We ran DFT (r2SCAN) on a pair made of a native oxygen interstitial and hafnium on the gallium site in beta-Ga2O3 (charge state +1, Ga site with 6 O neighbours at 1.94–2.07 Å and O site with 3 Ga neighbours at 1.84–1.94 Å) (remark: such values missed their lab check, which had only other elements) and found that its initial-state Ga 2p core-level shift ΔEB with respect to the perfect crystal for the atom at 2.6 Å from the defect centre is 0.74 eV, its initial-state Ga 2p core-level shift ΔEB with respect to the perfect crystal for the atom at 2.8 Å from the defect centre is 0.37 eV, its initial-state Ga 2p core-level shift ΔEB with respect to the perfect crystal for the atom at 3.0 Å from the defect centre is 0.53 eV and its initial-state Ga 2p core-level shift ΔEB with respect to the perfect crystal for the atom at 3.9 Å from the defect centre is 0.30 eV.
When technetium on the gallium site in wurtzite GaN (q = 0) is calculated with DFT (r2SCAN) (remark: such values missed their lab check, which had only other elements), the initial-state EB(defective) − EB(pristine) for Ga 2p, averaged over 3 atoms 3.1 Å from the defect center is 0.00 eV, the initial-state EB(defective) − EB(pristine) for Ga 2p, averaged over 6 atoms 3.2 Å from the defect center is 0.01 eV, the initial-state EB(defective) − EB(pristine) for Ga 2p, averaged over 3 atoms 3.3 Å from the defect center is -0.08 eV and the initial-state Ga 2p core-level shift ΔEB with respect to the perfect crystal for the atom at 5.0 Å from the defect centre is 0.09 eV.